| formula | symmetry | theory | result | lab value |
|---|---|---|---|---|
| VP2O7 | P-1, triclinic | HSE06 hybrid DFT | calculated lowest direct bandgap 2.76 eV | - |
| RbSnSbTe3 | P21/m, monoclinic | r2SCAN+rVV10 | calculated lowest direct bandgap 0.88 eV; calculated band gap in the presence of spin-orbit coupling 0.65 eV | - |
| TlMgRuF6 (thallium magnesium ruthenium fluoride) | Cm, monoclinic | HSE06 hybrid DFT | calculated lowest direct bandgap 2.68 eV | - |
| Bi2Te3 (bismuth telluride) | P-3m1, trigonal | HSE06 hybrid DFT | calculated lowest direct bandgap 1.02 eV; calculated band gap in the presence of spin-orbit coupling 0.12 eV; calculated Eg^dir (with SOC) 0.13 eV | Bi2Te3 (R-3m): smallest direct gap 0.18 eV, band gap 0.14 eV (298 K, indirect) |